rev-vdW-DF2 run on OH adsorbed on Ir(211) finished: d(O_ads–Ir_surf), shortest = 2.11 Å, d(O–H) in the adsorbate = 0.98 Å